Computed values

With r2SCAN, we obtain for La2YNi (Cmcm) a resistivity times mean free path along worst axis of 46.3 ×10⁻¹⁶ Ω m² and a spin polarisation of current of -1 %.

Calculations on YRh2P (Cmcm) with r2SCAN yield a resistivity times mean free path along worst axis of 31.6 ×10⁻¹⁶ Ω m².

With r2SCAN, we obtain for TiPd4Pt3 (Immm) a resistivity times mean free path along worst axis of 20.9 ×10⁻¹⁶ Ω m².

With r2SCAN, we obtain for AgGa5 (Cmmm) a resistivity times mean free path along worst axis of 7.76 ×10⁻¹⁶ Ω m².

With r2SCAN, we obtain for Tb2Fe17N3 (R-3m) a resistivity times mean free path along worst axis of 31.9 ×10⁻¹⁶ Ω m² and a spin polarisation of current of 35 %.

Calculations on SrAgAu (P-6m2) with r2SCAN yield a resistivity times mean free path along worst axis of 26.7 ×10⁻¹⁶ Ω m².

With r2SCAN, we obtain for Ti3MoIr (Cmcm) a resistivity times mean free path along worst axis of 48.8 ×10⁻¹⁶ Ω m².

With r2SCAN, we obtain for Ba2IrPdGa6 (R-3m) a resistivity times mean free path along worst axis of 28.6 ×10⁻¹⁶ Ω m².

Calculations on Pd2CuAl3 (P4/mmm) with r2SCAN yield a resistivity times mean free path along worst axis of 12.9 ×10⁻¹⁶ Ω m².

Calculations on Sr2Cu2Ga (Immm) with r2SCAN yield a resistivity times mean free path along worst axis of 46.4 ×10⁻¹⁶ Ω m².

Calculations on ScZr5Al6 (Immm) with r2SCAN yield a resistivity times mean free path along worst axis of 17.5 ×10⁻¹⁶ Ω m².

Calculations on Sc5NS4 (I4/m) with r2SCAN yield a resistivity times mean free path along worst axis of 17.2 ×10⁻¹⁶ Ω m².

With r2SCAN, we obtain for Er2NiAs2 (P63/mmc) a resistivity times mean free path along worst axis of 64.2 ×10⁻¹⁶ Ω m².

With r2SCAN, we obtain for V5WAl2 (Pbam) a resistivity times mean free path along worst axis of 19.4 ×10⁻¹⁶ Ω m² and a spin polarisation of current of 0.0 %.

With r2SCAN, we obtain for BaGaSi (P-6m2) a resistivity times mean free path along worst axis of 51.9 ×10⁻¹⁶ Ω m².

Calculations on La5AgBi3 (P63/mcm) with r2SCAN+rVV10 yield a resistivity times mean free path along worst axis of 47.6 ×10⁻¹⁶ Ω m² and a spin polarisation of current of 18 %.

Calculations on CaNiGa (Pnma) with r2SCAN yield a resistivity times mean free path along worst axis of 22.3 ×10⁻¹⁶ Ω m².

With r2SCAN, we obtain for ZrAgZn (C2/m) a resistivity times mean free path along worst axis of 19.1 ×10⁻¹⁶ Ω m².

Calculations on RuRhPt6 (P4/mmm) with r2SCAN yield a resistivity times mean free path along worst axis of 8.75 ×10⁻¹⁶ Ω m².

With r2SCAN, we obtain for Mn2Pd8In (C2/m) a resistivity times mean free path along worst axis of 25.2 ×10⁻¹⁶ Ω m².

With r2SCAN, we obtain for Ti3MnIr4 (P4/mmm) a resistivity times mean free path along worst axis of 21.4 ×10⁻¹⁶ Ω m² and a spin polarisation of current of 22 %.

Calculations on SrCu2ZnGa (Imm2) with r2SCAN yield a resistivity times mean free path along worst axis of 22.9 ×10⁻¹⁶ Ω m².

Calculations on La2NbRh4As3 (P-4m2) with r2SCAN yield a resistivity times mean free path along worst axis of 70.9 ×10⁻¹⁶ Ω m².

Calculations on SrIr6SiAs3 (P-6m2) with r2SCAN yield a resistivity times mean free path along worst axis of 32.9 ×10⁻¹⁶ Ω m².